Computed values

| formula | space group | method | remark | result |
|---|---|---|---|---|
| In<sub>5</sub>GaAs<sub>6</sub> | #157 | PBEsol | - | Hill shear modulus 27.32 GPa; Hill-averaged Young's modulus 70.71 GPa; C11 96.48 GPa; C12 42.49 GPa; C13 30.99 GPa; C33 113.7 GPa |
| VNbN<sub>2</sub> | #156 | MACE-MPA-0 (machine-learned potential) | doubtful: it relaxed to a cell whose proportions differ from the given one's by over 8% | Hill shear modulus 36.62 GPa; Hill-averaged Young's modulus 102.8 GPa; C11 243.7 GPa; C12 179.1 GPa; C13 139.9 GPa; C33 210.0 GPa |
| Na<sub>2</sub>TaNbO<sub>6</sub> | #123 | MACE-MPA-0 (machine-learned potential) | - | Hill shear modulus 99.61 GPa; Hill-averaged Young's modulus 252.8 GPa; energy per atom referenced to the P4mm structure 4.51 meV atom⁻¹ |
| Sc<sub>2</sub>Se<sub>2</sub>Te | #160 | MACE-MPA-0+D3(BJ) (machine-learned potential) | - | Hill shear modulus 25.82 GPa; Hill-averaged Young's modulus 60.14 GPa; C11 87.00 GPa; C12 16.86 GPa; C13 4.88 GPa; C33 52.99 GPa |